## HfZr3 (P63/mmc), (0001) surface, 10.2 Å film
DFT (LDA) results
DOS within ~0.2 eV of E$_{F}$: 1.460 states/eV per atom

## Ta$_{2}$VCN$_{2}$ (Amm2, no. 38)
rVV10 results
DOS within ~0.2 eV of E$_{F}$: 0.202 states/eV per atom

## ordered W$_{0.5}$Mo$_{0.5}$Si$_{2}$, (100) slab, thickness ≈ 8 Å, indexed as {001} in the underlying tetragonal cell, Al substituted for the outermost Si
DFT-PBE results
DOS within ~0.2 eV of E$_{F}$: 0.769 states/eV per atom

## CuNi$_{3}$Sn$_{2}$ (Immm, no. 71), (001) surface plane, d$_{slab}$ = 19.1 Å
DFT-PBE results
DOS within ~0.2 eV of E$_{F}$: 0.667 states/eV per atom

## CoNiCuSn (P2$_{1}$/m, no. 11), (010) surface plane, d$_{slab}$ = 4.3 Å
DFT-r2SCAN results
DOS within ~0.2 eV of E$_{F}$: 0.694 states/eV per atom
DOS spin polarization near E$_{F}$: -11.68 %
largest on-site spin moment: 1.930 μ_B

## HfPdBi (I4mm, no. 107)
WC results
DOS within ~0.2 eV of E$_{F}$: 0.480 states/eV per atom
⟨v$_{F}$⟩: 5.345 10⁵ m/s

## Fe$_{2}$Co (Fmmm, no. 69), (010) surface plane, d$_{slab}$ = 7.9 Å
DFT-PBEsol results
DOS within ~0.2 eV of E$_{F}$: 0.928 states/eV per atom
DOS spin polarization near E$_{F}$: -48.39 %
largest on-site spin moment: 2.688 μ_B

## GeSi2C2Sn (P3m1), (11-20) surface, 5.2 Å film
DFT-PBE results
DOS within ~0.2 eV of E$_{F}$: 0.313 states/eV per atom

## tetragonal zirconium trialuminide, (100) surface plane, d$_{slab}$ = 4.0 Å
DFT-r2SCAN results
DOS within ~0.2 eV of E$_{F}$: 0.523 states/eV per atom

## HfZrTiN$_{3}$ (Imm2, no. 44), (010) surface plane, d$_{slab}$ = 8.9 Å
DFT-PBE results
DOS within ~0.2 eV of E$_{F}$: 0.448 states/eV per atom

## ordered NiGe$_{0.5}$Si$_{0.5}$ (P2$_{1}$/m, no. 11)
DFT (LDA) results
DOS within ~0.2 eV of E$_{F}$: 0.262 states/eV per atom

## rutile rhodium dioxide, (001) surface plane, d$_{slab}$ = 9.3 Å
DFT-PBE results
DOS within ~0.2 eV of E$_{F}$: 0.745 states/eV per atom

## TiIrO$_{4}$ (Cmmm, no. 65), (010) surface plane, d$_{slab}$ = 9.7 Å
DFT-r2SCAN results
DOS within ~0.2 eV of E$_{F}$: 0.465 states/eV per atom

## TiAu2 (I4/mmm), (001) surface, 12.7 Å film
WC results
DOS within ~0.2 eV of E$_{F}$: 1.030 states/eV per atom
DOS spin polarization near E$_{F}$: 14.85 %
largest on-site spin moment: 0.363 μ_B

## Ti$_{2}$NbN$_{3}$ (I4/mmm, no. 139), (001) surface plane, d$_{slab}$ = 19.4 Å
optB86b-vdW results
DOS within ~0.2 eV of E$_{F}$: 0.457 states/eV per atom

## alpha-molybdenum disilicide
DFT-PBE results
DOS within ~0.2 eV of E$_{F}$: 0.088 states/eV per atom